LDA predicts that AlNiZr (10-10) (P-62m) (film 17.9 angstroms in thickness) has a workfunction of 3.48 eV.
WC gives L10 AuCu (110) (P4/mmm) (film 6.1 angstroms in thickness) a workfunction of 5.11 eV.
optB86b-vdW gives an ultrathin sheet of S<sub>3</sub>Se<sub>3</sub>Sn<sub>2</sub>Ta (Cm) (1L) (remark: doubtful) a workfunction of 5.52 eV.
PBE gives a (001)-cut slab of C<sub>2</sub>La (approximately 13 Å thick, with B on the outermost C sites) a workfunction of 5.55 eV.
Experiment gives CoSi (P213) a work function of 4.87 eV (polycrystal). WC predicts that B20 CoSi (001) (film 11.0 angstroms in thickness) has a workfunction of 4.43 eV.
PW91 gives the (0001) surface of 4H-Ge (P63/mmc) (20.0 Å film, hydrogen-capped) a workfunction of 4.37 eV.
PBE gives CoFePd<sub>2</sub> (110) (Pmmm) (film 6.6 angstroms in thickness) a workfunction of 4.84 eV.
Measurements on Rh (fcc, Fm-3m) find a work function of 4.75 eV (polycrystal). PBEsol predicts that hcp Rh (11-20) (P6<sub>3</sub>/mmc) (film 8.2 angstroms in thickness) has a workfunction of 4.67 eV.
PW91 gives WC-type MoP (11-20) (film 9.6 angstroms in thickness) a workfunction of 4.58 eV.
rev-vdW-DF2 predicts that an ultrathin sheet of MoNb<sub>2</sub>Se<sub>8</sub>W has a workfunction of 5.58 eV.
Experimentally, BTa (Cmcm) has a work function of 2.9 eV. r2SCAN gives BTa (001) (Cmcm) (film 4.7 angstroms in thickness) a workfunction of 3.89 eV.
HSE06 gives an ultrathin sheet of GeSb<sub>2</sub>Se<sub>2</sub>Te<sub>2</sub> (R3m) (N = 2 layers) (remark: doubtful: the step to a band edge, which was taken from another method's bands, may not hold here) a workfunction of 6.27 eV.